DFT results

[DFT (LDA)] monoclinic ordered NiSi0.25Ge0.75 [Pm], +3.6% [001]/[100] shear strain: calculated band gap = 0.00 eV